Rh6Tb2Si (space group Fm-3m) | r2SCAN | bulk modulus K 178 GPa